formula	symmetry	functional	remark	formation energy [eV/atom]
HfMoS₄	C2/c	r²SCAN	doubtful: it includes the strain energy of another functional's geometry	-1.19